When ZrHfO4 [Pnc2] is calculated with DFT-PBEsol, the density is 7.593 g/cc, the average nearest-neighbor distance ⟨d_NN⟩ is 2.034 angstrom, the a is 5.198 angstrom, the b is 4.934 angstrom, the lattice parameter c is 5.691 angstrom and the average Hf-site bond length (4 nearest neighbors) is 2.045 angstrom.

When PbTi2SnO6 [P4/mmm] is calculated with DFT (LDA) (remark: doubtful), the CBM effective mass is 0.63 mₑ.

We ran DFT-PBEsol on CoNiGeSi [Pmmm] and found that its E_form is -0.24 eV/atom.

We ran PBE0@PBE on an isolated sheet of Mo3S4Te2 (uniaxial Δa/a_0 = +1.6% at fixed transverse dimensions, with a the shortest lattice vector) (remark: doubtful) and found that its IP is 5.39 eV.